Compound & System & Method & Length of the new H-N bond in the product [Å] \\
\hline
clean TiN (100) facet & reaction Y(MeCp)3 → C18H20Y* + H* (by C-H scission, with the H going to the surface's N; Y(MeCp)3 = tris(methylcyclopentadienyl)yttrium), 1.16 nm² cell & r²SCAN+rVV10 & 1.03 \\